First-principles data

| compound | system | method | remark | mean ²H abs(C_Q), 3 sites whose O is bonded to 3 In [MHz] | arithmetic mean of the ²H C_Q magnitudes at the 6 sites where the O carrying the H is bound to 1 In and 1 Ga [MHz] | size of the quadrupole coupling C_Q of ²H (mean over the 3 sites where its O is bonded to 1 In, 1 Ga and 1 Zn) [MHz] |
|---|---|---|---|---|---|---|
| a-In–Ga–Zn–O with cation ratio In:Ga:Zn = 3:2:1 | hydroxyl's H at interstitial H (charge -1; with two electrons trapped on metals) | LAK on r²SCAN geometries | such values missed their lab check, which had only other elements; a learned potential made the glass; most sites may ionize in a larger cell; some sites aren't minima in HSE06; some sites include a lasting rearrangement of the glass; most sites are probably less stable than at charge +1 | 0.257 | 0.249 | 0.242 |